Computed values

Within r²SCAN, monoclinic Cr₅AgS₈ [P2₁/m] is found to have a shear elastic modulus of 25 GPa and a Young's modulus of 67 GPa.
Fe on Ag's site in chalcopyrite AgInS2 [I-42d] was studied in the study of a defect (r2SCAN, against HSE06's band edges), where its ΔH_f of the defect at E_F = E_VBM + E_g/2 in its most favorable growth limit equals 0.20 eV.
Within r²SCAN, the hydrogen interstitial (Hᵢ) in orthorhombic Al₉Pd₃Er₂ [Cmcm] (remark: 4f moments left out) is found to have an E_b of one added H atom of -0.42 eV, a relaxation volume Ω_rel of an interstitial hydrogen atom of 2.4 Å3 and a difference in total cell magnetic moment (with minus without one interstitial H atom) of 0.00 Bohr magnetons.
rhombohedral ZnCdSeS [R3m] was studied in derived from HSE06, and from the study of doping limits (r2SCAN, against HSE06's band edges), where its energy difference between the n-type and p-type doping limits equals 2.48 eV.
tetragonal Ga₂GeS [I4̄2d] was studied in r²SCAN, where its volume per atom equals 22.1 A^3/atom.
tetragonal Bi₃Ca₅O [I4/mcm] was studied in r²SCAN, where its mass per unit volume equals 5.45 g/cm³, its ΔE vs. competing phases equals 18 meV/atom, its cohesive energy equals 3.77 eV atom⁻¹ and its density of states at the Fermi level equals 0.32 per eV per atom.
Within r2SCAN+rVV10, Hf2B3 [Cmcm] is found to have a volume per atom of 11.0 A^3/atom.
Within r²SCAN, monoclinic Al₂₄Ga₇CoN₃₂ [Cm] is found to have an incompressibility of 207 GPa.
Within HSE, monoclinic V₈Ca₇KO₁₆ [C2] is found to have a formation enthalpy of -2.64 eV atom⁻¹.
Within r2SCAN+rVV10, Pd2CuAl4 [R-3m] is found to have a mass per unit volume of 6.09 g/cm³, a ΔE vs. competing phases of 30 meV/atom, a cohesive energy of 4.60 eV atom⁻¹ and a density of states at the Fermi level of 0.29 per eV per atom.
Within r²SCAN, orthorhombic TaDyN₂ [Pnma] (remark: 4f moments left out) is found to have a net magnetic moment μ of 0.00 Bohr magnetons per atom.
Within r²SCAN, Sr2ZnGe2O7 [P-421m] is found to have a formation enthalpy of -2.38 eV atom⁻¹.